{"compound": "Ti3Co3Ge2Si", "space_group": "#174", "method": "GGA-PBEsol", "lattice constant a [Å]": 6.040, "lattice constant c [Å]": 3.729, "density [g/cm³]": 6.959, "mean distance to the nearest neighbour [Å]": 2.400}
{"compound": "In3AuSn", "space_group": "#8", "system": "biaxially strained by +2.4% in the (001) plane", "method": "GGA-PBEsol", "lattice constant a [Å]": 22.64, "lattice constant b [Å]": 3.581, "lattice constant c [Å]": 3.104, "density [g/cm³]": 8.895, "mean distance to the nearest neighbour [Å]": 3.014, "shortest distance from Sn to its first shell of neighbours [Å]": 3.104}